First-principles data

1. Lu2BiSbO8 [C2]: BEEF-vdW directional harmonic mean hole mass ⟨1/m_h*⟩⁻¹ 3.459 m0, mixing enthalpy with respect to C2/c LuBiO4 and C2/c LuSbO4 7.952 meV per atom